DFT results

- an O vacancy in amorphous In-Hf oxide (In:Hf = 5:1): HISS (remark: a learned potential made the glass; leaves out levels buried in the valence band; some of its traps are shallow in r2SCAN, and may ionise in a larger cell) standard deviation over sites of the filled Kohn-Sham defect level (charge 0) 0.56 eV
- vacant O site in amorphous SnO₂: r²SCAN (remark: a learned potential made the glass; probably too shallow; leaves out levels buried in the valence band; some of its traps are shallow in r2SCAN, and may ionise in a larger cell) standard deviation over sites of the filled Kohn-Sham defect level (charge 0) 0.29 eV
- oxygen vacancy in amorphous In–Ga–Mg–O (In:Ga:Mg = 1:1:1): r²SCAN (remark: a learned potential made the glass; probably too shallow; leaves out levels buried in the valence band) standard deviation over sites of the filled Kohn-Sham defect level (charge 0) 0.37 eV
- an O vacancy in amorphous In-Al-Zn oxide (In:Al:Zn = 3:1:2): r²SCAN (remark: a learned potential made the glass; probably too shallow; leaves out levels buried in the valence band; some of its traps are shallow in r2SCAN, and may ionise in a larger cell) standard deviation over sites of the filled Kohn-Sham defect level (charge 0) 0.39 eV
- V_O defect in amorphous In-Sc oxide, In/Sc = 5/1: DD-PBE0 (remark: a learned potential made the glass; leaves out levels buried in the valence band) standard deviation over sites of the filled Kohn-Sham defect level (charge 0) 0.23 eV
- an O vacancy in amorphous In-Ga-Zn oxide (In:Ga:Zn = 5:1:3): HSE06 (remark: a learned potential made the glass; probably too shallow; leaves out levels buried in the valence band; some of its traps are shallow in r2SCAN, and may ionise in a larger cell) standard deviation over sites of the filled Kohn-Sham defect level (charge 0) 0.31 eV
- interstitial hydrogen in amorphous indium silicon zinc oxide (In:Si:Zn = 3:1:2): DD-PBE0 (remark: a learned potential made the glass; not checked against measurements; leaves out levels buried in the valence band; some of its traps are shallow in r2SCAN, and may ionise in a larger cell) standard deviation over sites of the filled Kohn-Sham defect level (charge -1, as a hydroxyl beside two trapped electrons) 0.48 eV